First-principles data

optB88-vdW//r²SCAN+rVV10 predicts that the reaction N-H* + Mo(NMe2)4 → N-Mo(NMe2)3* + HNMe2 (Mo(NMe2)4 = tetrakis(dimethylamido)molybdenum) on a-Si<sub>3</sub>N<sub>4</sub> surface bearing 4.3 NH<sub>2</sub> groups and 4.3 NH groups per nm² (in-plane cell area 1.16 nm²) (remark: r2SCAN+rVV10 missed its lab check on barriers; its edge-sharing tetrahedra may be unusually reactive; one patch of a glass that a learned potential made; the adsorbed and transition states count from slightly different forms of the surface; the slab has a lower form) has a barrier height measured from the adsorbed state of 0.75 eV. ωB97M-V//r²SCAN+rVV10 with a CCSD(T) cluster correction predicts that the etch step (*Si)SiHF2 + HF(g) + H2O(g) → *SiH + H2O(g) + SiHF3(g) (HF breaking the last Si-Si back bond, with H2O as the proton's relay) on Si(111) with every top Si atom bearing a single H (1.15 nm² slab cell) (remark: r2SCAN+rVV10 missed its lab check on barriers) has a barrier height measured from the adsorbed state of 1.31 eV, an E<sub>TS</sub> − E<sub>separated</sub> reactants of 0.53 eV and a reverse barrier from the adsorbed products of 2.34 eV. HSE06-D3(BJ)//r²SCAN+rVV10 with a ωB97M-V cluster correction gives the etch step (*Ge)(*GeH)2GeH + NH3(g) → (*Ge)(*GeH)GeH(NH2) + *GeH2 (NH3 breaking the Ge-Ge chain bond) on H-covered Ge(110) with one adatom bound to each topmost Ge (A<sub>cell</sub> = 1.36 nm²) (remark: r2SCAN+rVV10 missed its lab check on barriers) a barrier height ΔE‡ above the adsorbed pre-reaction complex of 2.05 eV, an energy of the transition state with respect to the infinitely separated reactants of 1.88 eV, a reverse barrier height of 0.72 eV and a ΔE‡_overall (maximum of E<sub>j</sub> − E<sub>i</sub> with state j after state i) of 2.05 eV. rev-vdW-DF2//r²SCAN+rVV10 predicts that the reaction Hf(MeCp)2Me2 → Hf(MeCp)2Me* + Me* (Hf(MeCp)2Me2 = dimethylbis(methylcyclopentadienyl)hafnium) on bare Pt(111) (1.07 nm² cell) (remark: r2SCAN+rVV10 missed its lab check on barriers; a lower, reacted state exists; its electronic state is in doubt) has a barrier height measured from the adsorbed state of 0.33 eV. rev-vdW-DF2//r²SCAN+rVV10 predicts that the reaction CH3O3S* → CH3* + O3S* at a full inhibitor layer of methanesulfonic acid (bound by MeSO3H → CH3SO3* + ½ H2; 5.7 per nm²) on bare Ru(0001) (1.57 nm² cell) (remark: r2SCAN+rVV10 missed its lab check on layers' densities and losses) has a ΔE‡ of 1.31 eV. ωB97M-V//r²SCAN+rVV10 with a CCSD(T) cluster correction gives the etch step (*O)2Si(OH)2 + HF(g) → (*O)SiF(OH)2 + *OH (HF breaking the Si-O back bond) on α-quartz SiO<sub>2</sub>(0001) with 9.7 Q2 silanols (OH groups) per nm² (1.44 nm² slab cell) (remark: r2SCAN+rVV10 missed its lab check on barriers) a barrier height measured from the adsorbed state of 1.68 eV, an E<sub>TS</sub> − E<sub>separated</sub> reactants of 1.24 eV and an activation energy of the reverse reaction of 1.14 eV. r²SCAN+rVV10 predicts that the reaction Ru(CO)3(tmm·H)* + H2 → RuH(CO)3* + tmm·H2 on surface product of Ru(tmm)(CO)<sub>3</sub> + O-H* → O-Ru(CO)<sub>3</sub>(tmm·H)* on a-TiO<sub>2</sub> with 4.1 OH sites per square nanometer (in-plane cell area 1.46 nm²) (remark: not checked against measurements; one patch of a glass that a learned potential made) has a barrier height measured from the adsorbed state of 1.34 eV, an energy of the transition state with respect to the separated reactants of 1.23 eV, a ΔE<sub>rxn</sub> (separated reactants → adsorbed products) of -0.77 eV, a reaction energy to the fully separated products, referenced to the separated reactants of 0.86 eV, a ΔE<sub>r</sub> for non-interacting reactants going to non-interacting products, with the surface annealed of 0.28 eV and a product desorption energy of 1.63 eV. HSE06-D3(BJ)//r²SCAN+rVV10 gives the reaction SiMe(NMe2)3 → SiMe(NMe2)2* + NMe2* (SiMe(NMe2)3 = tris(dimethylamino)(methyl)silane) on amorphous HfO<sub>2</sub> with 6.7 OH/nm² (in-plane cell area 1.19 nm²) (remark: r2SCAN+rVV10 missed its lab check on barriers; one patch of a glass that a learned potential made) a barrier height measured from the adsorbed state of 1.57 eV and an energy of the transition state with respect to the separated reactants of 0.23 eV. PBE0-D3(BJ) on r²SCAN+rVV10 geometries gives the reaction Si-N + NH3 → Si-NH2 + H-N of one molecule with one Si-N bond in hydrogenated amorphous SiCN with 21 atomic percent hydrogen (simulated as Si<sub>46</sub>N<sub>32</sub>C<sub>26</sub>H<sub>28</sub>) (single representative site, d(Si–N) = 1.86 Å, attacked Si coordination: 2 N + 2 C, leaving N coordination: 3 Si, ∠Si–N–Si = 117° and 128° to the breaking bond) (remark: barely checked against measurements; the glass is a bond-switching model; other bonds change too; this glass's gap and easiest reactions may be those of defects; probably about 0.2 eV too low, to judge by coupled cluster on molecules; a higher saddle may lie on the way) an E<sub>act</sub> with respect to the molecule's most favorable state next to the bond of 2.98 eV. HSE06-D3(BJ)//r²SCAN+rVV10 predicts that the etch step HBr(g) → Br (on 1 Ga) + H (on 1 O) (HBr splitting its H-Br bond, starting over Ga and O) on fluorinated β-Ga2O3(010), with 2.9 terminal F and 8.7 bridging F per nm² (A<sub>cell</sub> = 1.37 nm²) (remark: not checked against measurements; the surface is metastable, as it has a lower form) has a barrier height ΔE‡ above the adsorbed pre-reaction complex of 0.51 eV, an energy of the transition state with respect to the infinitely separated reactants of -0.17 eV and a reverse barrier height of 0.62 eV. r²SCAN+rVV10 predicts that the reaction PCl3 → PCl2* + Cl* (opening one of the surface's Si-Ge bonds) on dimerized (100) face of Si<sub>0.5</sub>Ge<sub>0.5</sub> (2×1 reconstruction, every dimer atom singly Cl-terminated) (in-plane cell area 1.22 nm²) (remark: this method missed its lab check on barriers; one random arrangement of the alloy) has a barrier height measured from the adsorbed state of 2.06 eV and an energy of the transition state with respect to the separated reactants of 1.75 eV. rev-vdW-DF2//r²SCAN+rVV10 gives the reaction C2F3O2* + H2 → CF3COOH + H* at a full inhibitor layer of CF3COOH (bound by CF3COOH + OH* → C2O2F3* + H2O; 3.6 per nm²) on amorphous Al<sub>2</sub>O<sub>3</sub> with 7.2 OH/nm² (in-plane cell area 1.11 nm²) (remark: r2SCAN+rVV10 missed its lab check on layers' densities and losses; one patch of a glass that a learned potential made; the slab has a lower form) a barrier height measured from the adsorbed state of 1.96 eV, an energy of the transition state with respect to the separated reactants of 1.84 eV, a ΔE<sub>rxn</sub> (separated reactants → adsorbed products) of 1.20 eV, a reaction energy to the fully separated products, referenced to the separated reactants of 1.99 eV and a product desorption energy of 0.79 eV. PBE0-D3(BJ) on r²SCAN+rVV10 geometries predicts that the reaction Al-O + H2O → Al-OH + H-O of one molecule with one Al-O bond in non-crystalline Al<sub>3</sub>O<sub>3</sub>N (for a single 1.74 Å bond selected for its low transition-state energy, attacked Al coordinated by 3 O and 1 N, leaving O by 3 Al at 117° and 126° to that bond) (remark: barely checked against measurements; a learned potential made the glass; other bonds change too; probably about 0.2 eV too low, to judge by coupled cluster on molecules; the search is unsure in glasses with a metal; includes the molecule's move from another atom, where it may react more easily; the attacked bond doesn't fully break) has an E<sub>act</sub> with respect to the molecule's most favorable state next to the bond of 0.73 eV. r²SCAN+rVV10 gives the reaction MoOF4 → MoOF3* + F* at a full inhibitor layer of acetic acid (bound by AcOH → C2H3O2* + ½ H2; 7.4 per nm²) on clean tungsten (110) surface (in-plane cell area 1.48 nm²) (remark: not checked against measurements; an unconfirmed saddle; its electronic state is in doubt; the adsorbed precursor is ionized, so this holds only at about one per cell; the inhibitors move aside, over an unknown barrier; the top may be a constrained point on the way into the layer) a barrier height measured from the adsorbed state of 2.02 eV. rev-vdW-DF2//r²SCAN+rVV10 predicts that the reaction O-H* + Mo(NMe2)4 → O-Mo(NMe2)3* + HNMe2 (Mo(NMe2)4 = tetrakis(dimethylamido)molybdenum) on TiN(111), with a full layer of O in the places of the next N, and H on one O in three (0.93 nm² cell) (remark: r2SCAN+rVV10 missed its lab check on barriers; a lower, reacted state exists; from a constrained structure, not a true saddle) has a barrier height measured from the adsorbed state of 0.17 eV. RPBE//r²SCAN+rVV10 gives the reaction O-H* + Zr(NMe2)4 → O-Zr(NMe2)3* + HNMe2 (first ligand exchange) on hydroxylated monoclinic ZrO2(-111), with 4.5 bridging OH per nm² (1.33 nm² cell) (remark: r2SCAN+rVV10 missed its lab check on barriers; a higher saddle may lie on the way; a lower path may exist) a ΔE‡ (from the adsorbed state) of 0.40 eV, an E<sub>TS</sub> − E(separated reactants) of 1.14 eV, a reverse barrier from the adsorbed products of 0.74 eV and a ΔE‡_overall, largest rise from any state to a subsequent one, desorption step included of 1.14 eV. r²SCAN+rVV10 predicts that the reaction Et* → CH2=CH2* + H* (ligand's decomposition on a metal; following C2H6 → Et* + H) on pristine Cu(111) surface (in-plane supercell area 0.88 nm²) has an E<sub>act</sub> of 0.73 eV and an activation energy of the reverse reaction of 0.39 eV. ωB97M-V//r²SCAN+rVV10 gives the reaction SiMe2(NMe2)2 → SiMe2(NMe2)* + NMe2* (SiMe2(NMe2)2 = bis(dimethylamino)dimethylsilane) on a-WO<sub>3</sub> with 4.1 OH/nm² (W native oxide model) (in-plane cell area 1.46 nm²) (remark: r2SCAN+rVV10 missed its lab check on barriers; one patch of a glass that a learned potential made) a barrier height measured from the adsorbed state of 0.77 eV and an energy of the transition state with respect to the separated reactants of -0.52 eV. rev-vdW-DF2//r²SCAN+rVV10 gives the reaction In (adatom) + Si (top layer) → In (top layer) + Si (adatom) (an adatom's exchange into the top layer) on biaxially strained (−3.0%) clean Si(001)-(2×1) (in-plane supercell area 2.22 nm²) (remark: not checked against measurements) an E<sub>act</sub> of 1.48 eV, an activation energy of the reverse reaction of 0.41 eV and an overall barrier height, largest energy difference between any state and a later, higher one of 1.52 eV. rev-vdW-DF2//r²SCAN+rVV10 gives the reaction GeH4(g) + Cl* → H* + GeH3Cl(g) (exchange with a surface group; the two bonds swap partners) at a surface Si atom on Cl-covered Si(001)-2×1, with one P atom just under the site (2.36 nm² cell) (remark: not checked against measurements; a lower path may exist) a ΔE‡ (from the adsorbed state) of 1.36 eV, an E<sub>TS</sub> − E(separated reactants) of 1.23 eV and a reverse barrier from the adsorbed products of 0.85 eV. PBE0-D3(BJ) on r²SCAN+rVV10 geometries gives the reaction Si-O + NH3 → Si-NH2 + H-O of one molecule with one Si-O bond in amorphous Al2SiO5 (at one 1.61 Å bond picked as typical, with the attacked Si bonded to 4 O, and the leaving O to 1 Si and 1 Al at an angle of 150° to the bond) (remark: barely checked against measurements; a learned potential made the glass; other bonds change too; probably about 0.2 eV too low, to judge by coupled cluster on molecules; the search is unsure in glasses with a metal; the highest of 2 saddles; includes the molecule's move from another atom, where it may react more easily; the attacked bond doesn't fully break; a higher saddle may lie on the way) an E<sub>act</sub> with respect to the molecule's most favorable state next to the bond of 1.04 eV. ωB97M-V//r²SCAN+rVV10 gives the reaction AsH3(g) + CH3* → AsH2* + CH4(g) (exchange with a surface group; the molecule's H atom bonds to the surface group's C atom, and the rest of the molecule stays on the surface) at a surface Ga atom on otherwise clean GaAs(111)A-2×2 (adjacent As-H group, surface supercell of 1.66 nm²) (remark: not checked against measurements) a ΔE‡ (from the adsorbed state) of 1.25 eV, an E<sub>TS</sub> − E(separated reactants) of 0.74 eV and a reverse barrier from the adsorbed products of 1.84 eV.